Calculated properties

the (11-20) LaPdP surface (space group P63/mmc, hexagonal) (4.2 Å film) was studied in HISS, where its calculated band gap equals 1.36 eV.
Au substituting for Co in LaCo (space group R-3m, rhombohedral) (1 in 14) was studied in r2SCAN meta-GGA, where its substitution energy equals -1.11 eV.
A two-dimensional (2D) nanosheet of PbZnSeTe (space group P3m1, trigonal) (1 layer) was studied in r²SCAN+D3(BJ), where its calculated smallest direct gap equals 1.596 eV.
Sr substituting for Zr in Ruddlesden-Popper Ba2ZrO4 (space group I4/mmm, tetragonal) (1 in 5) was studied in HSE06 hybrid DFT, where its calculated widest gap near the Fermi level equals 3.700 eV, its calculated gap between filled and empty levels equals 0.046 eV, its net spin moment of the cell equals 2 μB and its largest spin moment on one atom equals 0.405 μB.